Calculated properties

La3Fe2B2N3(1 0 0) in #139, film 7.3 angstroms in thickness; HSE06 hybrid DFT; theoretical bandgap: 0.00 eV
Pd2AuCu2 in #63; HSE06 hybrid DFT (remark: doubtful: the cell and its end members may not have kept one structure); energy of mixing ΔE_mix (reference states: Au3Cu2 and Pd3Cu2, both in space group I4/mmm): -63.09 meV per atom
Au2Zn3 in Fdd2, (100) surface, 9.2 Å film; AM05 (remark: doubtful: it includes the strain energy of another functional's geometry); surface energy per unit area: 1.24 J/m2
Sr3Cu2Ga7 in #12; r²SCAN+rVV10; E_f: -0.39 eV/atom
ordered AgCuCdSn0.5Ge0.5Se4 in #5; DFT (PBEsol); average distance between Ge and its 4 nearest neighbours: 2.427 Å; average distance between Sn and its 4 nearest neighbours: 2.572 Å
Cu2MoO5 in C2/m; r2SCAN meta-GGA; lattice parameter a: 9.531 Å; b-axis length: 6.471 Å; unit-cell parameter c: 8.027 Å; ρ_calc: 4.731 g/cc; average nearest-neighbor distance: 1.828 Å; β (conventional cell): 120.8 degrees
2H-WS2 in #194, Au_{W} center, 1 out of 8; r²SCAN0 (remark: doubtful: a hybrid seldom loses a moment, so this one has probably kept a false state from its start); total spin magnetic moment of the cell: 0.000 Bohr magnetons; maximum site-projected spin moment: 0.001 Bohr magnetons
PbCd2Se3 in #15, neutral Vac_{Se} center (site 2 of 2), 36-atom cell, μi = μi(pure element); rev-vdW-DF2 (remark: doubtful: it includes the strain energy of another functional's geometry); energy of formation: 1.99 eV
Ga3N2P(11-20) in #156, film 10.2 angstroms in thickness; HSE12; ionization potential: 5.18 eV
Ba3P2S8 in #164; HSE06 hybrid DFT; theoretical bandgap: 3.12 eV
SrCu, (11-20) film, about 8 Å thick, with Au for the outermost Cu; HSE06 hybrid DFT; theoretical bandgap: 0.00 eV
HfTiN(0 0 1) in #12, film 9.7 angstroms in thickness; DFT (PBEsol); density of states within about 0.2 eV of the Fermi energy: 0.881 states/eV per atom
AuAg(10-11) in #164, film 9.6 angstroms in thickness; EAM (force field); surface energy per unit area: 1.01 J/m2
TiMo3Ga2C2 in #156; MS1 (remark: doubtful: it includes the strain energy of another functional's geometry); E_f: -0.30 eV/atom
PtAg3 in #221, Mg_{Ag} center, 1 out of 24; vdW-DF-cx (remark: doubtful: it includes the strain energy of another functional's geometry); substitution energy: -1.55 eV
TaPt, slab cut parallel to the (110) plane, ~9 Å thick ({11-22} of the parent hexagonal lattice), outermost Pt replaced by Cu; DFT (PBEsol); work function φ: 4.43 eV
La2InBi5 in #65, Ag_{In} center, 1 out of 4; DFT (PBEsol) (remark: doubtful); substitution energy: 0.31 eV
LiZnCl3 in #36, 2D form, number of layers: 1; vdW-DF3-opt2; ionization potential: 7.96 eV
K2Se5 in C2/m, (010) surface, 12.4 Å film; HSE06 hybrid DFT; theoretical bandgap: 1.59 eV
ordered In0.4Ga0.6P0.2As0.8 in #8, Al_{In} center (next to 3 As and 1 P), 1 out of 6; WC (remark: doubtful: it includes the strain energy of another functional's geometry); substitution energy: -0.65 eV
Mg3Zn3S4Se2 in #8, As_{Se} center (next to 2 Mg and 2 Zn), 1 out of 6; GW (G₀W₀@r²SCAN) (remark: doubtful); theoretical largest eigenvalue gap in the neighborhood of the Fermi level: 1.624 eV
Ti4IrRh in #123, neutral Vac_{Ti} center (next to 1 Ir, 4 Rh and 9 Ti), 24-atom cell, μi = μi(pure element); r2SCAN meta-GGA; energy of formation: 3.50 eV
Mg4As3 in #220, neutral Mg_{i} center, 56-atom simulation cell; HSE06 hybrid DFT; density of states within about 0.4 eV of the Fermi energy: 0.243 states/eV per atom
Hf3CuZn8 in #8, neutral Vac_{Zn} center (site 4 of 4), 36-atom simulation cell; HSE06 hybrid DFT; density of states within about 0.4 eV of the Fermi energy: 0.475 states/eV per atom